Formula & Space group & Case & Functional & Result \\
\hline
M-type gadolinium tantalate & - & La$_\text{Ta}$ center, 1/4 substitution & HISS & computed widest gap near the Fermi level 3.346 eV; computed gap between filled and empty levels 2.627 eV; net spin moment of the cell 26 μB; largest spin moment on one atom 6.929 μB \\
Mg2Zn4S3Se3 & Cm & neutral Se vacancy (next to 1 Mg and 3 Zn), 48-atom cell & LDA & computed widest gap near the Fermi level 1.669 eV; computed gap between filled and empty levels 1.669 eV \\